First-principles data

C12H14N2O2Te4 (No. 14) | HSE06+D3 | theoretical density 2.668 g/cm³ | avg. NN distance rNN 1.264 Å | lattice parameter along the a axis 13.46 Å | cell length b 9.158 Å | c 7.406 Å | β angle of the conventional unit cell 96.53 deg
Ti5CuNi2 (No. 131) | r²SCAN | ΔEf -0.12 eV per atom
Gd2CN2O2 (No. 164), keeping the Ho2CN2O2 lattice | HSE | maximum local spin moment 6.837 Bohr magnetons
CaEuFe4Si4 (No. 65), (010)-plane biaxial strain: -3% | HSE (remark: doubtful) | mean atomic volume 16.5 Å³/atom
CaPd4O8 (No. 166), (0001)-plane biaxial strain: +1.5% | GGA-PBEsol (remark: doubtful: the average over energy may be far from the value at the Fermi level itself, and can even change the other way) | density of electronic states g(E) within roughly 0.4 eV on either side of the Fermi level 0.743 states/eV per atom
Y2Pd2O5 (No. 84) | PET-OMat-S (machine-learned potential) | mean atomic volume 12.7 Å³/atom
NaAu3TiTe4 (P-43m) | rMS-RPBEl | mean atomic volume 30.3 Å³/atom
Cu4NiSi2S7 (No. 5), P = 6 GPa | r²SCAN | magnetic moment per atom 0.14 μB per atom
MoIr3Ni2 (No. 12) | MACE-MPA-0 (machine-learned potential) | mean atomic volume 13.6 Å³/atom
beta-moly disilicide, uniaxial strain ∥ [0001]: -3% | HSE | computed band gap Eg 0.52 eV
EuHg (Pm-3m) | HSE | K0 31 GPa
CuCd2GaS4 (No. 31), keeping the CuCd2GaSe4 lattice | r²SCAN (remark: doubtful) | extinction coefficient κ (λ = 589 nm) 0.301